Relaxed structures from a DFT study of CF2 adsorbed on bare tetragonal SrTiO3(001), TiO2-ended

They can include metastable forms and reference structures, such as a clean host or a free molecule. Learned potentials proposed many of the starting structures, and made any amorphous part.

A slab (CF2O64Sr16Ti24), relaxed in r2SCAN+rVV10 with the first 40 atoms held:
107
Lattice="11.0046 0 0 0 11.0046 0 0 0 25" pbc="T T F"
O 1.368 1.44 5.019
O 4.113 1.425 5.011
O 6.871 1.44 5.019
O 9.615 1.425 5.011
O 1.376 4.192 5.007
O 4.133 4.176 5
O 6.878 4.192 5.007
O 9.636 4.176 5
O 1.368 6.943 5.019
O 4.113 6.928 5.011
O 6.871 6.943 5.019
O 9.615 6.928 5.011
O 1.376 9.694 5.007
O 4.133 9.679 5
O 6.878 9.694 5.007
O 9.636 9.679 5
Ti 2.747 2.672 5.094
Ti 8.249 2.672 5.094
Ti 5.495 5.42 5.092
Ti 10.997 5.42 5.092
Ti 2.747 8.175 5.094
Ti 8.249 8.175 5.094
Ti 5.495 10.922 5.092
Ti 10.997 10.922 5.092
Sr -0.001 2.709 6.84
Sr 5.502 2.709 6.84
Sr 2.739 5.46 6.839
Sr 8.241 5.46 6.839
Sr -0.001 8.211 6.84
Sr 5.502 8.211 6.84
Sr 2.739 10.963 6.839
Sr 8.241 10.963 6.839
O 5.492 0.015 6.94
O 10.994 0.015 6.94
O 2.755 2.787 6.94
O 8.258 2.787 6.94
O 5.492 5.518 6.94
O 10.994 5.518 6.94
O 2.755 8.29 6.94
O 8.258 8.29 6.94
O 1.495 1.292 8.885
O 6.991 1.298 8.884
O 4.243 1.522 8.886
O 9.739 1.528 8.921
Ti 2.741 2.668 8.889
Ti 8.245 2.674 8.889
O 1.259 4.045 8.896
O 6.763 4.047 8.874
O 4.017 4.277 8.896
O 9.513 4.279 8.91
Ti 5.489 5.427 8.884
Ti 10.982 5.431 8.894
O 1.501 6.787 8.88
O 6.992 6.799 8.875
O 4.238 7.029 8.929
O 9.75 7.032 8.905
Ti 2.731 8.183 8.891
Ti 8.26 8.188 8.891
O 1.263 9.528 8.881
O 6.757 9.549 8.892
O 4.005 9.776 8.914
O 9.499 9.776 8.91
Ti 5.468 10.925 8.891
Ti 10.987 10.927 8.958
O 5.519 0.023 10.844
O 2.773 2.785 10.835
O 0.026 5.531 10.845
O 8.233 8.261 10.845
Sr 5.46 2.705 10.908
Sr 10.974 2.743 10.932
O 8.22 2.793 10.851
Sr 2.722 5.435 10.902
O 5.548 5.498 10.851
Sr 8.245 5.5 10.929
Sr 5.516 8.228 10.911
O 2.711 8.296 10.881
O 0.057 10.977 10.853
Sr 8.209 10.975 10.926
Sr 10.987 8.259 10.98
Sr 2.693 10.973 10.978
O 1.371 1.434 12.69
Ti 2.658 2.729 12.687
Ti 8.157 2.735 12.69
O 9.678 4.157 12.748
Ti 5.501 5.407 12.686
Ti 10.927 5.495 12.693
Ti 2.824 8.074 12.701
Ti 8.171 8.248 12.697
O 4.191 9.611 12.74
O 9.65 9.662 12.728
Ti 5.41 10.979 12.69
Ti 10.814 0.077 12.827
O 4.131 1.359 12.755
O 6.88 1.433 12.77
O 9.59 1.446 12.815
O 4.197 4.133 12.762
O 1.436 4.152 12.769
O 6.933 4.185 12.831
O 1.432 6.898 12.776
O 4.179 6.865 12.774
O 6.908 6.915 12.78
O 9.673 6.899 12.759
O 6.926 9.664 12.774
O 1.495 9.644 13.001
C 1.062 10.107 14.211
F 2.102 10.677 14.906
F 0.675 9.047 15.004

A slab (CF2O64Sr16Ti24), relaxed in r2SCAN+rVV10 with the first 40 atoms held:
107
Lattice="11.0046 0 0 0 11.0046 0 0 0 25" pbc="T T F"
O 1.368 1.44 5.019
O 4.113 1.425 5.011
O 6.871 1.44 5.019
O 9.615 1.425 5.011
O 1.376 4.192 5.007
O 4.133 4.176 5
O 6.878 4.192 5.007
O 9.636 4.176 5
O 1.368 6.943 5.019
O 4.113 6.928 5.011
O 6.871 6.943 5.019
O 9.615 6.928 5.011
O 1.376 9.694 5.007
O 4.133 9.679 5
O 6.878 9.694 5.007
O 9.636 9.679 5
Ti 2.747 2.672 5.094
Ti 8.249 2.672 5.094
Ti 5.495 5.42 5.092
Ti 10.997 5.42 5.092
Ti 2.747 8.175 5.094
Ti 8.249 8.175 5.094
Ti 5.495 10.922 5.092
Ti 10.997 10.922 5.092
Sr -0.001 2.709 6.84
Sr 5.502 2.709 6.84
Sr 2.739 5.46 6.839
Sr 8.241 5.46 6.839
Sr -0.001 8.211 6.84
Sr 5.502 8.211 6.84
Sr 2.739 10.963 6.839
Sr 8.241 10.963 6.839
O 5.492 0.015 6.94
O 10.994 0.015 6.94
O 2.755 2.787 6.94
O 8.258 2.787 6.94
O 5.492 5.518 6.94
O 10.994 5.518 6.94
O 2.755 8.29 6.94
O 8.258 8.29 6.94
O 4.03 4.275 8.844
O 9.506 9.751 8.844
O 6.975 1.304 8.89
O 4.231 1.492 8.899
O 9.72 1.509 8.896
Ti 8.239 2.682 8.885
O 1.268 4.066 8.897
O 6.778 4.06 8.896
O 9.525 4.26 8.906
Ti 5.471 5.431 8.879
Ti 10.983 5.438 8.885
O 1.479 6.805 8.89
O 6.981 6.814 8.932
O 4.237 7.009 8.889
O 9.733 7.011 8.895
Ti 2.743 8.182 8.883
Ti 8.26 8.2 8.883
O 1.286 9.555 8.907
O 6.778 9.554 8.896
O 4.032 9.75 8.885
Ti 5.484 10.937 8.882
Ti 10.973 10.932 8.949
O 1.464 1.312 8.959
Ti 2.751 2.692 8.96
O 8.251 2.767 10.846
O 2.878 2.878 10.836
O 2.794 8.244 10.843
Sr 2.763 10.946 10.849
O 5.516 10.984 10.847
Sr 5.476 2.729 10.94
Sr 10.947 2.776 10.871
O 0.001 5.52 10.852
Sr 2.72 5.494 10.927
O 5.463 5.465 10.87
Sr 8.223 5.482 10.918
Sr 5.483 8.242 10.91
Sr 10.988 8.246 10.946
O 8.309 8.302 10.87
O 10.883 10.888 10.851
Sr 8.229 10.993 10.931
F 1.392 1.385 12.146
O 4.119 1.313 12.736
O 9.693 1.374 12.745
Ti 8.166 2.749 12.69
Ti 5.465 5.549 12.702
Ti 10.908 5.502 12.694
O 6.908 6.867 12.743
Ti 2.671 8.264 12.688
Ti 8.182 8.262 12.702
O 1.462 9.661 12.716
Ti 5.406 10.993 12.691
O 6.914 1.376 12.768
Ti 2.782 2.872 12.817
O 1.41 4.09 12.768
O 6.923 4.118 12.779
O 9.672 4.13 12.772
O 4.17 6.834 12.79
O 1.423 6.891 12.769
O 9.666 6.871 12.79
O 4.21 9.584 12.786
O 6.95 9.616 12.789
Ti 10.886 10.975 12.8
O 4.168 4.085 12.915
O 9.694 9.624 12.912
O 0.893 0.848 14.52
C 1.758 1.713 14.552
F 2.146 2.023 15.823

A slab (CF2O64Sr16Ti24), relaxed in r2SCAN+rVV10 with the first 40 atoms held:
107
Lattice="11.0046 0 0 0 11.0046 0 0 0 25" pbc="T T F"
O 1.368 1.44 5.019
O 4.113 1.425 5.011
O 6.871 1.44 5.019
O 9.615 1.425 5.011
O 1.376 4.192 5.007
O 4.133 4.176 5
O 6.878 4.192 5.007
O 9.636 4.176 5
O 1.368 6.943 5.019
O 4.113 6.928 5.011
O 6.871 6.943 5.019
O 9.615 6.928 5.011
O 1.376 9.694 5.007
O 4.133 9.679 5
O 6.878 9.694 5.007
O 9.636 9.679 5
Ti 2.747 2.672 5.094
Ti 8.249 2.672 5.094
Ti 5.495 5.42 5.092
Ti 10.997 5.42 5.092
Ti 2.747 8.175 5.094
Ti 8.249 8.175 5.094
Ti 5.495 10.922 5.092
Ti 10.997 10.922 5.092
Sr -0.001 2.709 6.84
Sr 5.502 2.709 6.84
Sr 2.739 5.46 6.839
Sr 8.241 5.46 6.839
Sr -0.001 8.211 6.84
Sr 5.502 8.211 6.84
Sr 2.739 10.963 6.839
Sr 8.241 10.963 6.839
O 5.492 0.015 6.94
O 10.994 0.015 6.94
O 2.755 2.787 6.94
O 8.258 2.787 6.94
O 5.492 5.518 6.94
O 10.994 5.518 6.94
O 2.755 8.29 6.94
O 8.258 8.29 6.94
O 1.486 1.276 8.858
O 6.995 1.297 8.872
O 4.253 1.515 8.895
O 9.748 1.518 8.897
Ti 8.258 2.675 8.894
O 1.262 4.046 8.899
O 6.769 4.053 8.901
O 4.021 4.27 8.944
O 9.515 4.269 8.907
Ti 5.483 5.434 8.888
Ti 10.981 5.429 8.89
O 1.486 6.797 8.878
O 6.988 6.799 8.853
O 4.235 7.022 8.889
O 9.737 7.022 8.885
Ti 2.74 8.186 8.89
Ti 8.233 8.184 8.883
O 1.259 9.543 8.895
O 6.774 9.551 8.885
O 4.013 9.773 8.924
Ti 10.995 10.943 8.891
Ti 5.466 10.953 8.889
Ti 2.733 2.678 8.958
O 9.525 9.774 8.952
O 5.551 0.008 10.839
O 8.256 2.74 10.843
O 0.008 5.537 10.841
O 5.55 5.567 10.85
O 2.745 8.244 10.844
O 0.064 0.055 10.878
O 2.702 2.685 10.853
Sr 5.491 2.747 10.921
Sr 2.722 5.512 10.922
Sr 8.239 5.474 10.92
O 8.217 8.213 10.85
Sr 10.977 8.212 10.905
Sr 5.455 8.28 10.906
Sr 8.188 10.993 10.911
Sr 2.722 0.015 10.974
Sr 0.01 2.738 10.983
Ti 5.412 0.017 12.69
O 4.188 1.38 12.699
Ti 8.168 2.747 12.693
O 1.443 4.145 12.726
O 9.7 4.102 12.75
Ti 10.921 5.502 12.693
Ti 5.49 5.597 12.687
Ti 8.16 8.249 12.686
Ti 2.651 8.261 12.693
O 4.165 9.642 12.74
O 9.644 9.57 12.746
Ti 10.842 10.928 12.696
O 9.656 1.323 12.76
O 6.923 1.373 12.786
Ti 2.837 2.939 12.824
O 6.942 4.12 12.753
O 4.223 4.155 12.787
O 1.425 6.877 12.783
O 4.181 6.879 12.77
O 6.922 6.855 12.846
O 9.664 6.852 12.773
O 1.392 9.604 12.755
O 6.924 9.603 12.773
O 1.384 1.291 13.012
C 1.839 1.728 14.222
F 2.395 0.69 14.932
F 0.782 2.139 15.004

A slab (O64Sr16Ti24), relaxed in r2SCAN+rVV10 with the first 40 atoms held:
104
Lattice="11.0046 0 0 0 11.0046 0 0 0 25" pbc="T T F"
O 1.368 1.44 5.019
O 4.113 1.425 5.011
O 6.871 1.44 5.019
O 9.615 1.425 5.011
O 1.376 4.192 5.007
O 4.133 4.176 5
O 6.878 4.192 5.007
O 9.636 4.176 5
O 1.368 6.943 5.019
O 4.113 6.928 5.011
O 6.871 6.943 5.019
O 9.615 6.928 5.011
O 1.376 9.694 5.007
O 4.133 9.679 5
O 6.878 9.694 5.007
O 9.636 9.679 5
Ti 2.747 2.672 5.094
Ti 8.249 2.672 5.094
Ti 5.495 5.42 5.092
Ti 10.997 5.42 5.092
Ti 2.747 8.175 5.094
Ti 8.249 8.175 5.094
Ti 5.495 10.922 5.092
Ti 10.997 10.922 5.092
Sr -0.001 2.709 6.84
Sr 5.502 2.709 6.84
Sr 2.739 5.46 6.839
Sr 8.241 5.46 6.839
Sr -0.001 8.211 6.84
Sr 5.502 8.211 6.84
Sr 2.739 10.963 6.839
Sr 8.241 10.963 6.839
O 5.492 0.015 6.94
O 10.994 0.015 6.94
O 2.755 2.787 6.94
O 8.258 2.787 6.94
O 5.492 5.518 6.94
O 10.994 5.518 6.94
O 2.755 8.29 6.94
O 8.258 8.29 6.94
O 1.492 1.288 8.88
O 6.995 1.288 8.88
O 4.244 1.53 8.893
O 9.746 1.529 8.893
Ti 2.754 2.676 8.894
Ti 8.257 2.676 8.894
O 1.249 4.039 8.896
O 6.751 4.039 8.895
O 3.999 4.281 8.907
O 9.502 4.281 8.907
Ti 5.486 5.427 8.894
Ti 10.989 5.428 8.894
O 1.492 6.791 8.88
O 6.995 6.79 8.88
O 4.244 7.032 8.893
O 9.747 7.032 8.893
Ti 2.754 8.179 8.894
Ti 8.256 8.178 8.894
O 1.249 9.541 8.896
O 6.751 9.541 8.895
O 3.999 9.783 8.907
O 9.502 9.783 8.908
Ti 5.487 10.93 8.895
Ti 10.989 10.929 8.894
O 0 0.007 10.851
O 5.501 0.006 10.85
O 2.74 2.738 10.851
O 8.244 2.739 10.851
O -0.001 5.508 10.85
O 5.502 5.508 10.851
O 2.741 8.241 10.851
O 8.244 8.241 10.851
Sr 2.741 0 10.953
Sr 8.243 0 10.953
Sr 5.498 2.752 10.951
Sr 11.001 2.752 10.952
Sr 2.741 5.502 10.953
Sr 8.243 5.502 10.953
Sr 5.498 8.255 10.952
Sr 11.001 8.255 10.951
Ti 5.495 0.067 12.698
Ti 10.997 0.067 12.699
Ti 2.745 2.815 12.698
Ti 8.248 2.815 12.697
Ti 5.495 5.569 12.698
Ti 10.997 5.57 12.698
Ti 2.745 8.317 12.697
Ti 8.247 8.318 12.697
O 1.359 1.326 12.791
O 4.113 1.307 12.783
O 6.861 1.326 12.788
O 9.615 1.308 12.783
O 1.381 4.076 12.778
O 4.128 4.059 12.773
O 6.883 4.076 12.777
O 9.63 4.059 12.773
O 1.359 6.827 12.788
O 4.113 6.81 12.783
O 6.861 6.828 12.788
O 9.616 6.81 12.783
O 1.381 9.579 12.777
O 4.128 9.561 12.773
O 6.883 9.579 12.777
O 9.63 9.562 12.773
